r²SCAN predicts that Ca5Ir (Pnma) has a G of 15.5 GPa, a modulus of elasticity of 38.7 GPa, a Poisson's ratio ν of 0.25, a density of 3.19 g/cm3, a K of 24.9 GPa and a universal elastic anisotropy index of 0.43.
r2SCAN+rVV10 gives Cs4BaSn3Se9 (R3) a Bader volume averaged over Cs sites of 40.1 Å3, a Bader volume averaged over Ba sites of 28.4 Å3, a Bader volume averaged over Sn sites of 21.4 Å3 and a Bader volume averaged over Se sites of 40.1 Å3.
r²SCAN gives Ni7Fe3 (No. 12) an elastic modulus c44 of 134 GPa, an elastic modulus c55 of 69.2 GPa, an elastic modulus c66 of 139 GPa, an elastic modulus c15 of 26.3 GPa, an elastic modulus c25 of 8.1 GPa and an elastic modulus c35 of -24.2 GPa.
r2SCAN+rVV10 shifted to the HSE06 gap gives ULa2Rb3Te6 (No. 12) a calculated optical absorption onset relative to Eg of 0.04 eV, a threshold energy for direct absorption of 10 per micrometer of 3.45 eV, a direct optical absorption coefficient α at λ = 589 nm of 2.8 per μm and an ideal PCE at 0.5 μm absorber thickness (direct transitions only) of 27.7 %.
r²SCAN gives Ga3Fe2Y (No. 63) an occupation n_4p per Ga atom of 2.4 and an EF-referenced center of mass of the occupied Ga 4p partial DOS of -3.48 eV.
r2SCAN+rVV10 predicts that Ga2SrCl8 (No. 13) has a conduction-band mass along the layers of 0.48 m₀, an electron DOS mass mde of 0.62 m₀, an effective density of states in the conduction band at 300 K of 1.2e+19 cm⁻³, an energy of the next conduction band above the lowest one of 0.49 eV, an effective mass of holes of 5.1 m₀ and an in-plane effective mass of holes of 4.1 m₀.
r²SCAN gives MnCr2Ti (No. 216) a spectral reflectance R(λ) at 450 nm of 49 %, a spectral reflectance R(λ) at 550 nm of 52 %, a spectral reflectance R(λ) at 633 nm of 58 % and a spectral reflectance R(λ) at 650 nm of 59 %.
r²SCAN predicts that Mn2NiTe4 (No. 227) has an occupation n_3d per Ni atom of 8.9, an EF-referenced center of mass of the occupied Ni 3d partial DOS of -1.93 eV, an occupation n_3d per Mn atom of 5.5, an EF-referenced center of mass of the occupied Mn 3d partial DOS of -3.47 eV, an occupation n_5s per Te atom of 1.9 and an EF-referenced center of mass of the occupied Te 5s partial DOS of -11.51 eV.